DFT results

third TS in the Si-Ge bond-breaking reaction between OH⁻(aq) and the SiGe model cluster SiH$_2$(OH)-GeH$_3$, 3 further explicit waters, etchant at 1 mol/L, associative path; at this point: H transfer by B3LYP-D4/C-PCM → Si-Ge distance (bond to the leaving group) 4.014 Å, magnitude of the imaginary frequency 1389 cm-1
SiO2 on the polar faces of 4H-SiC (model 4), C atom (bonded to 1 C at 1.53 Å and 3 Si at 1.92 to 2.03 Å; 0.8 Å from the defect's centre; 1.3 Å into the 4H-SiC from the interface at the Si face (0001) of 4H-SiC) at a regular C-C bond (charge +2; 1.2 Å into the 4H-SiC from the interface at the Si face (0001) of 4H-SiC) in a stack by PBEsol ΔSCF on HSE06 geometries (remark: atoms' shifts narrowly missed their lab check; one small model of the interface; a bond of the stack has broken; a final state kept from drawing electrons into an empty level) → core-level C 1s binding-energy shift (relative to the same atom without the defect) 1.36 eV, initial-state part of the C 1s shift (relative to the same atom without the defect) 1.53 eV, final-state (screening) part of the C 1s shift (relative to the same atom without the defect) -0.17 eV
monoclinic hafnium oxide (space group P2$_1$/c), Al$_\text{Hf}$–V$_\text{O}$ complex, charge 0, spin 1/2, on the O site with 3 Hf at a mean 2.08 Å, about C1 symmetry, nucleus: Al with 5 O at 1.84 to 2.05 Å, part of the defect, 4.31 Å from the atom with the most spin by PBEsol on HSE06 geometries → quadrupole coupling eQVzz/h of ²⁷Al 8.39 MHz, net spin on the atom (in its Voronoi cell) 0.071 electrons
InP (indium phosphide), Ge$_\text{P}$ defect by DD-RSH-CAM (remark: a charge may not be stable; this method missed its lab check) → transition level above valence band (+1/0) 0.05 eV, transition level below conduction band (+1/0) 1.40 eV
a-Si:H with C_H = 10 at.% (simulation cell: H$_{12}$Si$_{108}$), one NO molecule by transition-state theory on rev-vdW-DF2 on r2SCAN+rVV10 geometries (remark: not checked against measurements; a learned potential made the glass; the search can miss sites where the gas takes an electron or reacts; for the intact gas, which may also react with the glass; may be too low, as a cell with no path isn't counted; uncertain by an order of magnitude or more; a real film may be far more permeable; in some cells the gas reacts beyond the saddle) → log10 of the permeability in mol/(m s Pa) (dilute gas, 25 °C, median from one cell) -34.7, log10 of the permeability in mol/(m s Pa) (dilute gas, 200 °C, median from one cell) -27.6, log10 of the permeability in mol/(m s Pa) (dilute gas, 400 °C, median from one cell) -23.9
Pd_4 cluster on the clean α-Al$_2$O$_3$(0001) surface, unreacted on the surface by rev-vdW-DF2 (remark: the same calculation in r2SCAN+rVV10 missed its lab check; the flat form isn't level) → energy of the heaped or upright form less the flat-lying form 0.44 eV
silyl-transfer reaction In(CH$_3$)$_3$ + SiH$_2$Cl$_2$ → In(SiHCl$_2$)(CH$_3$)$_2$ + CH$_4$ in the gas phase by ωB97X-D3(BJ) → In-C distance (reacting bond in the first reactant) 2.15 Å, In-C Mayer bond order (reacting bond in the first reactant) 1.03, Hirshfeld charge on the In in the first reactant 0.60 e, H-Si distance (reacting bond in the second reactant) 1.47 Å, H-Si Mayer bond order (reacting bond in the second reactant) 0.94
gaseous RuHCl3, name: trichlorohydridoruthenium by ωB97M-V without VV10//ωB97X-D3(BJ) (remark: not checked against measurements; a ground state's spin is unsure) → mean static electronic polarizability 12.8 Å³
•Si≡Si3 defect near the SiO$_2$/Si(001) interface in model 3, 0.8 Å into the Si from interface 2, total charge -1, reaction: Si-H + H in a bond of the channel → bare Si + H2 by HISS + transition-state theory with a kT/h prefactor (remark: one path at one site in one model; the bonds that change differ from those named; the reactants have a lower arrangement; the same calculation in HSE06 missed its lab check) → log10 of the zero-point-corrected forward rate per second (at 125 °C) 0.9, log10 of the zero-point-corrected forward rate per second (at 400 °C) 6.0
gas-phase reaction dmbd → CH3C(CH2)CCH2 + CH3, dmbd: 2,3-dimethylbutadiene by r2SCAN+rVV10//PBE0-D3(BJ) → reaction enthalpy at 298 K 344.2 kJ/mol
InAs:B (F-43m, N_B = 5.6×10²⁰ cm⁻³, 3.12% of In sites), periodic doping, neutral charge state, lattice vectors held at pristine r2SCAN+rVV10 values, SOC off by HSE06 on r2SCAN geometries (remark: not checked against measurements) → band velocity relative to the undoped band's (corrected for the array's band folding, conduction band, at the level that one electron per dopant would reach) 0.95, spectral weight kept by the unfolded band (conduction band, at the level that one electron per dopant would reach) 79 %, share of the band on B (conduction band, at the level that one electron per dopant would reach) 1.9 %, share of the band on the replaced atom before doping (conduction band, at the level that one electron per dopant would reach) 1.9 %
Rh(CH$_2$CHCH$_2$)$_3$* → Rh(CH$_2$CHCH$_2$)$_2$* + CH$_2$CHCH$_2$* on NH/Rh(111) (NH precoverage = 5.7 nm⁻²), supercell area of 1.57 nm² by harmonic transition-state theory on r2SCAN+rVV10//rev-vdW-DF2 (remark: the same calculation in rev-vdW-DF2 missed its lab check on clean surfaces' barriers; no saddle, and the path may rise further; the slab's lower magnetic state isn't used; may be too fast, as any rise to the separated fragments isn't counted) → log10 of the forward rate constant in s⁻¹ (200 °C) 6.5, log10 of the forward rate constant in s⁻¹ (300 °C) 7.6, log10 of the forward rate constant in s⁻¹ (400 °C) 8.4
NiAl (nickel monoaluminide) (space group Pm$\bar{3}$m), stoichiometric compound by PBEsol + transition-state theory with r2SCAN vibrations (remark: the same calculation in r2SCAN missed its lab check on diffusion in compounds; a lower path may exist) → Arrhenius activation energy at 300 °C of the net-transport (not tracer) diffusivity of whole formula units 3.30 eV, log10 of the net-transport (not tracer) diffusivity of whole formula units in cm²/s at 100 °C -45.0, log10 of the net-transport (not tracer) diffusivity of whole formula units in cm²/s at 300 °C -29.4, log10 of the net-transport (not tracer) diffusivity of whole formula units in cm²/s at 400 °C -25.1
gaseous RuH(PF3), name: hydrido(trifluorophosphine)ruthenium by ωB97M-V//ωB97X-D3(BJ) → ground-state spin multiplicity 2
MFM capacitor of tetragonal (P4mm) BaTiO$_3$ (001) with its Ni-terminated NiAl(001) top and bottom electrodes shorted, t$_{FE}$ = 17 cation layers, TiO$_2$-terminated, NiAl (CsCl type) strained to the FE lattice, sharp interfaces, single domain by RPBE on r2SCAN+rVV10 geometries (remark: the same calculation in r2SCAN+rVV10 missed its lab check; carriers spilled into the film in r2SCAN+rVV10, so barriers and fields reflect a pinned band edge, not the interface; includes any change in the interface's bonding) → change in the electron barrier on polarization switching (pointing away from the electrode minus toward it) 0.33 eV
polar orthorhombic (Pca21) Hf0.5Zr0.5O2 with Sc on 6.25% of the cation sites and compensating vacancies on 1.56% of the O sites, (111) film at -3% biaxial strain, one quasi-random Hf15Zr15Sc2O63 cell by LDA (remark: not checked against measurements) → mean static permittivity (at fixed strain) 22.3, static permittivity normal to the film (at fixed strain) 22.9, mean optical permittivity 5.31, static permittivity along the long axis a (at fixed strain) 18.9, static permittivity along b (at fixed strain) 22.7, static permittivity along the polar axis c (at fixed strain) 25.4
clean (110) surface of tungsten, Cl atom (in Cl2Ti; bonded to Ti, and to W of the surface; one of 2 alike) of reacted TiCl4 (split into Cl2Ti (on W) and 2 × Cl (on W)), adsorption density 0.88 nm⁻² by PBEsol ΔSCF on r2SCAN+rVV10 geometries (remark: not checked against measurements; other products may be lower) → core-level Cl 2p3/2 binding-energy shift (relative to Cl bonded to Ti in gaseous TiCl4, after adding the adsorbate-free surface's work function) -2.09 eV
gas-phase dissociative electron attachment e⁻ + phenol → Ph + OH⁻ by ωB97M-V//ωB97X-D3(BJ) (remark: not checked against measurements) → thermochemical threshold energy at 0 K 3.08 eV
a-InGaZnO$_4$ at a low density of 5.53 g/cm³, In atom (neighbours O at 2.08, 2.12, 2.13, 2.15 and 2.25 Å; nearest metal Zn at 2.95 Å; 6.61 Å from the defect) at an O vacancy holding one H (charge 0; as H on metal; the missing O was bonded to 1 In, 1 Ga and 1 Zn; nearest metals Zn at 1.8 Å, In at 2.4 Å, Ga at 2.8 Å, In at 3.2 Å and Zn at 3.4 Å) by LAK on r2SCAN geometries (remark: not checked against measurements; a learned potential made the glass; it may ionize in a larger cell; the isotropic part lacks core polarization; this form is never the stable one in HSE06) → isotropic ¹¹⁵In hyperfine coupling 47.2 MHz, principal ¹¹⁵In hyperfine value (smallest in size) 47.0 MHz, principal ¹¹⁵In hyperfine value (middle in size) 47.1 MHz, principal ¹¹⁵In hyperfine value (largest in size) 47.5 MHz
the reaction Co(acac)2(g) + 2 SiH3N(CH3)2(g) → CoSi2(s) + 4 C2H2(g) + 2 HCN(g) + 4 CO(g) + 11 H2(g), acac: acetylacetonate by ωB97M(2) with measured sublimation enthalpies and rev-vdW-DF2's formation energy of the solid (remark: the same calculation in ωB97M-V missed its lab check) → reaction enthalpy at 298 K 15.39 eV
reactant complex of the gas-phase protolysis Ni(tmeda)Cl2 + HCOOH → Ni(tmeda)(HCOO)Cl + HCl, triplet; tmeda: tetramethylethylenediamine by ωB97X-D3(BJ) → entropy at 298 K and 1 bar relative to the separated reactants -174.2 J/(mol K), total Hirshfeld charge on the first reactant's atoms -0.05 e, net spin population on the first reactant's atoms 1.96
gas-phase formation of Nb(HCOO)I$_4$ and HI from NbI$_5$ and HCOOH by protonolysis by transition-state theory with Eckart tunneling on PBE0-D3(BJ)//ωB97X-D3(BJ) (remark: the same calculation in ωB97M-V missed its lab check on rates; overstated, as the saddle lies below the reactants; another path may be far faster) → log10 of the rate constant in cm³ molecule⁻¹ s⁻¹ (100 °C, high-pressure limit) -15.1, log10 of the rate constant in cm³ molecule⁻¹ s⁻¹ (200 °C, high-pressure limit) -14.9, log10 of the rate constant in cm³ molecule⁻¹ s⁻¹ (300 °C, high-pressure limit) -14.8, log10 of the rate constant in cm³ molecule⁻¹ s⁻¹ (400 °C, high-pressure limit) -14.7
surface reaction CH$_2$CHCHCHO_ads → CH$_2$CHCHCO_ads + H_ads on single-crystal Ru(0001) by rev-vdW-DF2 (remark: not checked against measurements) → reaction energy (each species adsorbed separately) -0.34 eV
otherwise H-covered Si(001)-2×1 with rebonded SB steps, reaction SiH3CH3(g) → SiH2CH3* + H* (dissociative adsorption) at the two atoms of the upper terrace's last dimer (bare Si and bare Si), 4.73 nm² cell by transition-state theory on HSE06-D3(BJ)//r2SCAN+rVV10 (remark: r2SCAN+rVV10 missed its lab check on barriers) → log10 of the rate constant of crossing the barrier in s⁻¹ (from the adsorbed state, 800 °C) 11.2, log10 of the rate constant of crossing the barrier in s⁻¹ (from the adsorbed state, 1000 °C) 11.3